(-111)-oriented monoclinic HfO2 after surface hydroxylation (2.3 × 10¹⁴ terminal and 2.3 × 10¹⁴ bridging OH groups/cm²), Hf atom (in Cl2HHfO; bonded to O and 2 Cl, and to 3 O of the surface) of the adsorbed product of the step O-HfCl3* + H2O → O-HfCl2(OH)* + HCl (earlier: HfCl4 binds at O-H and loses Cl as HCl), adsorbate coverage of 0.76 per nm² by PBEsol ΔSCF on r2SCAN+rVV10 geometries (remark: its lab check passed, but had no case like this; the product may have lower forms; less sure for a transition metal in a compound) → Hf 4f7/2 BE shift from the substrate signal 0.48 eV